Computed values

Crystal & Space group & Case & Functional & Workfunction [eV] \\
\hline
Hf6NO(0001) slab & R-3 & - & DFT (r2SCAN) & 4.28 \\
SnTe5(111) slab & P2/m & - & DFT (r2SCAN) & 4.80 \\
CNY4(101) slab & Imma & - & r²SCAN+rVV10 & 3.89 \\
BiGa3Te2(001) slab & I4/mmm & - & RPBE & 4.61 \\
Mo2O6V(110) slab & P42/mnm & - & r²SCAN+rVV10 & 5.15 \\
C3Mo2Ti2(101) slab & C2/m & - & DFT (r2SCAN) & 4.10 \\
ThCr2Si2-type Co2LaSi2(105) slab & I4/mmm & - & DFT (r2SCAN) & 3.22 \\
Cu2Ni3Tb(30-31) slab & P6/mmm & treated as non-magnetic & DFT (r2SCAN) & 4.02 \\
K2Pt2Sn(001) slab & Immm & - & r²SCAN+rVV10 & 1.51 \\
CN2Ti8(010) slab & C2/m & - & DFT (r2SCAN) & 3.20 \\
Rh3SbZn2(11-20) slab & P-3m1 & - & DFT (r2SCAN) & 4.82 \\
GeLiZr(111) slab & P4/nmm & - & DFT (r2SCAN) & 4.16 \\
half-Heusler BiNiYb(110) slab & - & - & r²SCAN+rVV10 & 3.66 \\
Ge2LaNi(111) slab & Cmcm & treated as non-magnetic & DFT (r2SCAN) & 3.85 \\
Zr6CuO & P-1 & (1-11) surface & r²SCAN+rVV10 & 3.66 \\
Cu6Si2Zr(103) slab & P4/mmm & - & DFT (r2SCAN) & 4.31 \\